Computed values

Calculations on CaIn (I4/mmm) (r2SCAN structure) with r2SCAN + Boltzmann transport with a constant mean free path (remark: this method missed its lab check; a component's sign depends on the scattering that is assumed; so anisotropic that a polycrystal's value can lie far from the mean) yield a normal Hall coefficient at 295 K (low field along a, negative for n-type conduction) of 2.79 ×10⁻¹⁰ m³/C, a 295 K low-field ordinary Hall coefficient (B along c, electrons negative, holes positive) of 3.14 ×10⁻¹⁰ m³/C and a direction-averaged ordinary low-field Hall coefficient R$_{H}$ at 295 K (negative for electrons) of 2.91 ×10⁻¹⁰ m³/C.